Computed values

crystal, case, theory, remark, "r(Ti-Cl) at the TS, bond formed [angstrom]", "chlorine-hydrogen distance in the transition-state geometry, for the bond that breaks [angstrom]", lower bound on the imaginary frequency of the first-order saddle point [cm^-1]
clean anatase TiO₂(101), "etch step *TiCl + HCl(g) → *TiCl-Cl + H (on 1 O) (HCl splitting its H-Cl bond; once the site has reacted with 1 HCl), 1.16 nm² cell", r2SCAN+rVV10, the saddle covers only a later part of the step, 2.74, 1.43, 262